Computed values

The ligand transfer F* + TaCl5 → Cl* + TaFCl4, which hands Cl to a top Zn atom (originally bonded to 4 F and 1 O) on (10-10) surface of fluorinated wurtzite-type ZnO, 11.9 F atoms/nm² (1.34 nm^2 surface supercell) was studied in r2SCAN+rVV10 (remark: the surface is metastable, as it has a lower form), where its Cl-Zn separation at the saddle point (bond formed in the reaction) equals 2.33 Å, its Ta-F separation at the saddle point (bond formed in the reaction) equals 1.91 Å, its Ta-Cl separation at the saddle point (bond broken in the reaction) equals 3.29 Å, its F–Zn distance at the saddle point, shorter of two bonds broken by the reaction equals 2.94 Å, its F-Zn distance at the transition state, a bond that the reaction breaks, longer of two equals 3.55 Å and its lower limit of the imaginary vibrational frequency at the transition state equals 42 1/cm.